| compound | method | remark | result |
|---|---|---|---|
| crystalline RuZn–amorphous HfO2 interface, with 7 interfacial O atoms per nm² | r²SCAN | a learned potential made the glass | electrode work function (WF) after interface cleavage 5.364 eV; work per unit area to separate the interface without relaxation 2.200 J/m2 |
| orthorhombic SrBi2Ta2O9(100)/cubic AlP(100) | r2SCAN+rVV10 | - | shortest interfacial contact distance 1.75 Å; interface dipole potential step ΔV -0.81 eV |
| TiAl3-type NbGa3(001)/TiO2(112) [I41/amd] Schottky contact | r2SCAN+rVV10 with HSE06 band edges | this method failed a lab check: a barrier's change between two metals on one substrate | ΦBn 0.26 eV; ΦBp 3.33 eV |
| CaF2-type NiSi2(110)/cubic YSe(100) | r2SCAN+rVV10 | - | W_sep 1.70 J/m2; shortest interfacial contact distance 2.68 Å; work function difference (NiSi2 minus YSe) 1.90 eV |
| tetragonal BaTiO3(110)/rhombohedral Bi2Se3(0001) | r2SCAN+rVV10 | - | W_sep 0.30 J/m2; shortest interfacial contact distance 2.76 Å; interface dipole potential step ΔV -0.09 eV |
| Gd3Si5 on a H-terminated diamond(001) substrate | r2SCAN with HSE06 band edges | this method failed its lab check; 4f levels left out | ΦBn 3.47 eV; ΦBp 1.83 eV |
| tetragonal ZrSiS(001)/tetragonal BaSrTi2O6(110) [perovskite (100)] | r2SCAN+rVV10 | - | shortest interfacial contact distance 2.97 Å; interface dipole potential step ΔV -0.15 eV |
| Rh2P on an AlN(000-1) substrate | r²SCAN | - | interface energy per unit area 2.51 J/m2 |
| amorphous Ta0.8Sn0.2O2.4/single-layer WSe2 | r2SCAN with hybrid band edges | a learned potential made the glass; this method failed its lab check | conduction band offset (Ta0.8Sn0.2O2.4 relative to WSe2) 0.454 eV; valence band offset (barrier for holes) 3.307 eV |
| cubic SrTiO3(100)/rhombohedral CdCl2(0001) junction | r2SCAN+rVV10 with HSE06 band edges | - | valence-band edge of SrTiO3 above that of CdCl2 3.74 eV; conduction-band edge of SrTiO3 above that of CdCl2 2.22 eV |
| trigonal Ta2C(10-10)/orthorhombic BiNbO4(110) | r2SCAN+rVV10 | - | shortest interfacial contact distance 1.92 Å; interface dipole potential step ΔV -1.05 eV |
| tetragonal NbP(101)/monoclinic AlNbO4(110) Schottky contact | r2SCAN+rVV10 with HSE06 band edges | this method failed a lab check: a barrier's change between two metals on one substrate | ΦBn 1.00 eV; ΦBp 4.12 eV |
| C49 ZrSi2(001)/orthorhombic Tl2BeF4(001) | r2SCAN+rVV10 | - | shortest interfacial contact distance 2.12 Å; interface dipole potential step ΔV 0.87 eV |
| Pd5B2 on a CdTe(001) substrate | r2SCAN with HSE06 band edges | this method failed its lab check | ΦBn 0.51 eV; ΦBp 0.73 eV |
| tetragonal ZnSiAs2(100)/tetragonal ZnGeAs2(100) junction, coincidence cell 3 | r2SCAN+rVV10 with HSE06 band edges | not checked against measurements | valence-band edge of ZnSiAs2 above that of ZnGeAs2 -0.27 eV; conduction-band edge of ZnSiAs2 above that of ZnGeAs2 0.41 eV |
| fluorite-type BaF2(110)/Cu(001) interface | r2SCAN+rVV10 | this method failed a lab check: a work of adhesion's change between two substrates | W_sep 0.37 J/m2; work of adhesion (capped at twice the metal surface energy) 0.37 J/m2; contact angle (CA) 145 ° |
| amorphous Nb0.6Ta0.4O2.5/4H-SiC | r2SCAN with hybrid band edges | a learned potential made the glass; this method failed a lab check: barrier for electrons | conduction band offset (Nb0.6Ta0.4O2.5 relative to 4H-SiC) -0.304 eV |
| P-3m1 ZrTe2(0001) on Pnma PbCl2(101) | r2SCAN+rVV10 | this method failed a lab check: work of separation | W_sep 0.23 J/m2 |
| TiAl(101) on Zr-ended SrZrO3(101) (orthorhombic perovskite structure) | r2SCAN+rVV10 with HSE06 band edges | - | ΦBn 1.48 eV |
| Nb3Pb on AlGaN2(10-10) | r²SCAN | - | interface energy per unit area 1.10 J/m2 |
| trigonal Ta2C(0001)/trigonal La2O3(0001) | r2SCAN+rVV10 | this method failed a lab check: work of separation | W_sep 1.88 J/m2 |
| VNi2 on AlGaN2(000-1) | r2SCAN with HSE06 band edges | this method failed its lab check | ΦBn 1.65 eV; ΦBp 2.54 eV |
| Si3N4(0001) (β-silicon nitride type)/Ir(111) interface | r2SCAN+rVV10 | this method failed its lab check | W_sep 1.99 J/m2; work of adhesion (capped at twice the metal surface energy) 1.99 J/m2; contact angle (CA) 108 ° |
| tetragonal ZrAl3(001)/β-ThCl4(001) Schottky contact | r2SCAN+rVV10 with HSE06 band edges | this method failed a lab check: a barrier's change between two metals on one substrate | ΦBn 0.66 eV; ΦBp 4.41 eV |
| rutile-type SnO2(110)/Cr(110) interface | r2SCAN+rVV10 | - | vertical distance across the interface 1.22 Å |
| Ia-3 Sc2O3(100) on R-3m BaNiF6(10-10) | r2SCAN+rVV10 with HSE06 band edges | - | valence-band edge of Sc2O3 above that of BaNiF6 2.10 eV; conduction-band edge of Sc2O3 above that of BaNiF6 3.81 eV |
| TaSi2 on Si(001), with segregated As | r2SCAN with HSE06 band edges | this method failed its lab check | ΦBn 0.54 eV; ΦBp 0.58 eV |
| Be in the Mo matrix (T = 900 K) | r²SCAN | - | Gibbs energy of GB segregation -1.242 eV; segregation energy at the most favourable site -1.775 eV; ΔV per solute atom -4.985 Å3 |
| P41212 Ti5Si4(001) on P6/mmm VB2(10-12) | r2SCAN+rVV10 | - | W_sep 3.79 J/m2; shortest interfacial contact distance 2.03 Å; work function difference (Ti5Si4 minus VB2) -0.25 eV |
| amorphous Zr0.7La0.3O1.85 on In2AsP | dielectric-dependent PBE0 | a learned potential made the glass; this method failed its lab check | theoretical insulator band gap 5.729 eV |
| tetragonal GeO2(110)/orthorhombic Ba3P4(110) junction | r2SCAN+rVV10 with HSE06 band edges | - | valence-band edge of GeO2 above that of Ba3P4 -3.44 eV; conduction-band edge of GeO2 above that of Ba3P4 -0.76 eV |
| PdZn on GaN(000-1) | r²SCAN | - | interface energy per unit area 1.39 J/m2 |